DFT results

Q: What does r²SCAN+rVV10 give for Hf3Ru4Bi in Im-3m (remark: the magnetic order is undecided)?
A: The largest site-resolved magnetic moment is 0.22 μB, the saturation magnetic polarisation J_s is 0.06 T, the absolute spin polarisation at the Fermi level is 32 % and the FM stabilisation energy against the most favourable competing order is 2 meV per magnetic atom.

Q: What does HSE06 hybrid DFT give for Cd2SnO4 (cadmium orthostannate) in Pbam, #55?
A: The calculated band gap is 2.05 eV.

Task: estimate the r2SCAN meta-GGA result for RbHf7Nb2N10 in R-3m, #166.
Answer: heat of formation -1.65 eV atom⁻¹

Task: estimate the HSE06 hybrid DFT result for Cu16Se3S5 in P1.
Answer: calculated smallest direct gap 1.05 eV

Task: estimate the r2SCAN meta-GGA result for NaLi2Sc6W9Mo4 in P4/mmm, #123.
Answer: V/N 19.4 Å³/atom

Task: estimate the r2SCAN meta-GGA result for Lu2SnO(011) in Cmcm, #63.
Answer: specific surface energy 0.97 J m-2

Q: What does r2SCAN meta-GGA give for La3BiO6 in Ia-3?
A: The calculated band gap is 2.82 eV.

Q: What does HSE06 hybrid DFT give for CaMnB2O6 in C2/c, #15?
A: The calculated smallest direct gap is 3.33 eV.

Task: estimate the r2SCAN meta-GGA result for Zr4Mn3Fe3CoRu in P3m1.
Answer: D_calc 7.64 g/cc, decomposition energy (negative if stable) 67 meV atom⁻¹, cohesion energy 5.01 eV atom⁻¹ and DOS(E_F) 0.64 per eV per atom

Task: estimate the HSE06 hybrid DFT result for KTiO(OH)3 in R-3c, #167.
Answer: calculated smallest direct gap 6.78 eV, D_calc 2.07 g/cc and decomposition energy (negative if stable) 38 meV atom⁻¹

Task: estimate the r2SCAN meta-GGA result for W3Ni4Pt2 in P21/m, #11.
Answer: V/N 13.3 Å³/atom

Task: estimate the r2SCAN meta-GGA result for Pd8AlSi3 in Pm-3m, #221.
Answer: elastic shear modulus 29.8 GPa and Young's modulus 84.5 GPa

Q: What does r²SCAN+U give for Sr16Co7PtMo8O48 in P-1, #2?
A: The calculated band gap is 1.15 eV.

Q: What does r2SCAN meta-GGA give for NbSbO5 in Cc, #9?
A: The D_calc is 5.93 g/cc and the cohesion energy is 5.48 eV atom⁻¹.

Task: estimate the r2SCAN meta-GGA result for NbCu2Au15In2(32-1) in C2/m, #12 (remark: on (32−1), next to Au and Nb).
Answer: DFT-r2SCAN reaction barrier for H2 dissociation from the adsorbed molecular precursor 0.29 eV, H2 dissociation TS energy (r2SCAN) -0.27 eV and r2SCAN dissociative adsorption energy of H2 (adjacent fragments) -0.37 eV

Task: estimate the r2SCAN meta-GGA result for CaCdBe2F8(310) in I-4m2, #119.
Answer: specific surface energy 0.55 J m-2